Computed values

Task: estimate the DFT (r2SCAN) result for wurtzite Al0.67Sc0.33N in which Zn replaces 2.08% of the cations and O replaces 2.08% of the anions (zero stress, one Al31Sc16ZnN47O special quasirandom structure (SQS), single-domain) (remark: the same calculation in r2SCAN+rVV10 missed its lab check).
Answer: piezo coefficient d33 24.3 pm/V, piezo coefficient d31 -8.6 pm/V, piezo coefficient d15 -2.5 pm/V and effective piezoelectric coefficient d33,f of a clamped film along c 13.20 pm/V

Task: estimate the DFT (r2SCAN) result for wurtzite AlN co-doped with Mg (4.17% of cation sites) and Sn (4.17% of cation sites) (zero stress, one Al44Mg2Sn2N48 special quasirandom structure (SQS), single-domain) (remark: the same calculation in r2SCAN+rVV10 missed its lab check).
Answer: piezo coefficient d33 5.4 pm/V, piezo coefficient d31 -2.2 pm/V, piezo coefficient d15 -2.8 pm/V and effective piezoelectric coefficient d33,f of a clamped film along c 4.10 pm/V

Q: What does DFT-LDA give for wurtzite Al0.75Sc0.25N in which Si replaces 4.17% of the cations and C replaces 4.17% of the anions (zero stress, one Al34Sc12Si2C2N46 special quasirandom structure (SQS), single-domain) (remark: the same calculation in r2SCAN+rVV10 missed its lab check)?
A: The piezo coefficient d33 is 21.3 pm/V, the piezo coefficient d31 is -7.6 pm/V, the piezo coefficient d15 is -2.6 pm/V and the effective piezoelectric coefficient d33,f of a clamped film along c is 12.03 pm/V.

Task: estimate the DFT (PBEsol) result for vacancy-compensated Yb-doped Pca2₁ ZrO2, Yb on 18.8% of cation sites and vacancies on 4.69% of O sites (no applied stress, random alloy modelled by one Zr26Yb6O61 SQS, single-domain, axis convention: 1 the longest axis, 3 parallel to P on the fluorite-referenced branch) (remark: not checked against measurements; the polar phase is strongly distorted; functionals disagree widely).
Answer: piezo coefficient d33 1.2 pm/V and effective piezoelectric coefficient d33,f of a clamped film along c 0.80 pm/V

Task: estimate the hybrid DFT (HSE06) result for wurtzite AlN with B on 8.33% of the cation sites and Y on 8.33% of the cation sites (stress-free, one quasi-random Al40B4Y4N48 cell, single domain) (remark: the same calculation in r2SCAN+rVV10 missed its lab check).
Answer: piezo coefficient d33 7.7 pm/V, piezo coefficient d31 -3.1 pm/V, piezo coefficient d15 -3.3 pm/V and effective piezoelectric coefficient d33,f of a clamped film along c 5.39 pm/V

Task: estimate the hybrid DFT (HSE06) result for polar orthorhombic (Pca2_1) ZrO2, Y on 12.5% of cation sites, Ti on 6.25% of cation sites, compensating O vacancies on 3.12% of O sites (no applied stress, random alloy modelled by one Zr26Y4Ti2O62 SQS, single-domain, axis convention: 1 the longest axis, 3 parallel to P on the fluorite-referenced branch) (remark: not checked against measurements; the polar phase is strongly distorted).
Answer: piezo coefficient d33 -0.5 pm/V, piezo coefficient d31 -1.5 pm/V, piezo coefficient d32 -0.8 pm/V, piezo coefficient d15 0.1 pm/V, piezo coefficient d24 10.8 pm/V and effective piezoelectric coefficient d33,f of a clamped film along c -1.18 pm/V

Q: What does DFT (PBEsol) give for polar orthorhombic (Pca21) HfO2 with La on 6.25% of the cation sites and Ta on 6.25% of the cation sites (stress-free, one quasi-random Hf28La2Ta2O64 cell, single domain, axis 1 the long one and 3 along the polarization as counted from fluorite) (remark: not checked against measurements)?
A: The piezo coefficient d33 is -2.6 pm/V, the piezo coefficient d31 is -3.5 pm/V, the piezo coefficient d32 is -1.4 pm/V, the piezo coefficient d15 is -2.8 pm/V, the piezo coefficient d24 is 8.3 pm/V and the effective piezoelectric coefficient d33,f of a clamped film along c is -4.15 pm/V.

Task: estimate the hybrid DFT (HSE06) result for B4-type AlN with 50% of its cation sites occupied by Sc, columnar dopant ordering along the c axis (Al24Sc24N48 supercell, cell relaxed to zero stress, no domain walls) (remark: uncertain, as one strain is very soft; functionals disagree widely).
Answer: piezo coefficient d33 85.4 pm/V

Q: What does hybrid DFT (HSE06) give for polar orthorhombic (Pca2_1) ZrO2, La on 6.25% of cation sites, Ge on 3.12% of cation sites, compensating O vacancies on 1.56% of O sites (no applied stress, random alloy modelled by one Zr29La2GeO63 SQS, single-domain, axis convention: 1 the longest axis, 3 parallel to P on the fluorite-referenced branch) (remark: not checked against measurements; the polar phase is strongly distorted; uncertain, as one strain is very soft)?
A: The piezo coefficient d33 is -2.1 pm/V, the piezo coefficient d31 is -3.2 pm/V, the piezo coefficient d32 is -4.3 pm/V, the piezo coefficient d15 is 19.4 pm/V and the piezo coefficient d24 is 12.7 pm/V.

Task: estimate the DFT (r2SCAN) result for polar orthorhombic (Pca2_1) ZrO2, La on 3.12% of cation sites, Ga on 3.12% of cation sites, compensating O vacancies on 1.56% of O sites (no applied stress, random alloy modelled by one Zr30LaGaO63 SQS, single-domain, axis convention: 1 the longest axis, 3 parallel to P on the fluorite-referenced branch) (remark: not checked against measurements).
Answer: piezo coefficient d33 -2.4 pm/V, piezo coefficient d31 -3.0 pm/V, piezo coefficient d32 -4.0 pm/V, piezo coefficient d15 -3.1 pm/V, piezo coefficient d24 7.3 pm/V and effective piezoelectric coefficient d33,f of a clamped film along c -4.50 pm/V

Q: What does DFT (PBEsol) give for polar orthorhombic (Pca2_1) Hf0.5Zr0.5O2, Y on 3.12% of cation sites, Gd on 3.12% of cation sites, compensating O vacancies on 1.56% of O sites (no applied stress, random alloy modelled by one Hf15Zr15YGdO63 SQS, single-domain, axis convention: 1 the longest axis, 3 parallel to P on the fluorite-referenced branch) (remark: not checked against measurements)?
A: The piezo coefficient d33 is -2.4 pm/V, the piezo coefficient d31 is -1.6 pm/V, the piezo coefficient d32 is -2.7 pm/V, the piezo coefficient d15 is -2.5 pm/V, the piezo coefficient d24 is 8.4 pm/V and the effective piezoelectric coefficient d33,f of a clamped film along c is -3.84 pm/V.

Q: What does r²SCAN+rVV10 give for wurtzite Al0.75Sc0.25N with Zn on 2.08% of the cation sites and Hf on 2.08% of the cation sites (stress-free, one quasi-random Al34Sc12HfZnN48 cell, single domain) (remark: this method missed its lab check)?
A: The piezo coefficient d33 is 15.0 pm/V, the piezo coefficient d31 is -5.6 pm/V, the piezo coefficient d15 is -2.8 pm/V and the effective piezoelectric coefficient d33,f of a clamped film along c is 9.07 pm/V.

Task: estimate the DFT (PBEsol) result for wurtzite GaN co-doped with Li (2.08% of cation sites) and Zr (4.17% of cation sites) (zero stress, one Ga45Zr2LiN48 special quasirandom structure (SQS), single-domain) (remark: the same calculation in r2SCAN+rVV10 missed its lab check).
Answer: piezo coefficient d33 3.8 pm/V, piezo coefficient d31 -1.8 pm/V, piezo coefficient d15 -3.4 pm/V and effective piezoelectric coefficient d33,f of a clamped film along c 2.71 pm/V

Task: estimate the DFT-LDA result for wurtzite AlN with Ca on 12.5% of the cation sites and Ge on 12.5% of the cation sites (stress-free, one quasi-random Al36Ca6Ge6N48 cell, single domain) (remark: the same calculation in r2SCAN+rVV10 missed its lab check).
Answer: piezo coefficient d33 7.1 pm/V, piezo coefficient d31 -3.0 pm/V, piezo coefficient d15 -4.5 pm/V and effective piezoelectric coefficient d33,f of a clamped film along c 4.92 pm/V

Q: What does hybrid DFT (HSE06) give for polar orthorhombic (Pca21) ZrO2 with Gd on 3.12% of the cation sites and Ta on 3.12% of the cation sites (no applied stress, random alloy modelled by one Zr30GdTaO64 SQS, single-domain, axis convention: 1 the longest axis, 3 parallel to P on the fluorite-referenced branch) (remark: not checked against measurements)?
A: The piezo coefficient d33 is -1.8 pm/V, the piezo coefficient d31 is -5.1 pm/V, the piezo coefficient d32 is -2.4 pm/V, the piezo coefficient d15 is -4.2 pm/V, the piezo coefficient d24 is 7.6 pm/V and the effective piezoelectric coefficient d33,f of a clamped film along c is -3.80 pm/V.

Task: estimate the DFT-LDA result for scandium-doped wurtzite AlN (4.17% of cation sites) (zero stress, one Al46Sc2N48 special quasirandom structure (SQS), single-domain).
Answer: piezo coefficient d33 7.1 pm/V, piezo coefficient d31 -2.9 pm/V, piezo coefficient d15 -3.2 pm/V and effective piezoelectric coefficient d33,f of a clamped film along c 5.09 pm/V